Calculations on MnWCoNi [Fmmm] with MACE-MPA-0 (machine-learned potential) yield a volume of 12.3 Å³/atom.
Calculations on a tetragonal WSi2(001) slab [I4/mmm, no. 139] (slab thickness = 15.7 Å) with GGA-PBEsol yield a density of states within about 0.2 eV of the Fermi level of 0.380 states/eV per atom.
With r²SCAN, we obtain for silicon substituting for phosphorus in InGa2PAs2 [Cm, no. 8] (substitution level 1/5) (remark: doubtful) a substitution energy of 1.82 eV.
With GGA-PBE, we obtain for platinum substituting for nickel (next to 4 Ni) in nickel boride Ni23B6 [Fm-3m, no. 225] (substitution level 1/23) a largest spin moment on one atom of 0.453 μB.